Formula  Space group  Case  Functional  IP [eV]
SrV4O9(001) surface  P4/n  terminated by Sr over 4 O and 4 V, from the bulk band edges  r2SCAN+U  3.65
AgP2 (silver diphosphide)  P21/c  (100) facet, terminated by Ag over P, from the bulk band edges  HSE06  4.03